Calculated properties

crystal & space group & system & method & remark & Hall carrier concentration nH at 295 K (from the magnitude of the mean RH) [×10²² cm⁻³] & Hall mobility per nanometre of carrier mean free path (T = 295 K) [cm² V⁻¹ s⁻¹] \\
\hline
IrNb & #51 & crystal structure from r²SCAN, cell edges b, c, a in order of increasing length & HSE06 + Boltzmann transport with a constant mean free path & the same calculation in r2SCAN missed its lab check & 8.10 & 0.896 \\
TlBi2 & P6/mmm & r2SCAN structure & LAK + Boltzmann transport with a constant mean free path & the same calculation in r2SCAN missed its lab check; without dispersion, so weakly bound layers or chains may lie too far apart; the lattice has imaginary phonons at 295 K in one or more functionals & 2.83 & 2.08 \\